DFT results

Σ5 (310)[001] symmetric tilt grain boundary in bcc Mo, pulled along its normal at 0 K with the lateral lattice held, 52-site bicrystal 5.2 Å across at its narrowest with boundaries 13 Å apart, 520 eV cutoff, strain counted from the clean bicrystal's length by r2SCAN -> distance between the Mo-Mo neighbours that the load stretches most (at the highest stress) 2.85 Å, radius of the largest void, to the nearest nucleus (at the highest stress) 2.2 Å, largest lateral slip between neighbouring atoms (at the highest stress) 0.1 Å
freestanding Ga2O3 membrane with (100) faces and 6 cation layers, taken from the β polymorph (C2/m), Miller indices w.r.t. a = 12.2, b = 3.0, c = 5.8 Å, 2 by 1 supercell, clean, 1 V_O and 2 Mg_Ga per 35 Å², dopants in the outermost cation plane by one-shot HSE06 on r2SCAN+rVV10 orbitals and geometries (remark: the same calculation in r2SCAN+rVV10 missed its lab check) -> segregation energy from the film's middle (negative if favorable) -0.291 eV per Mg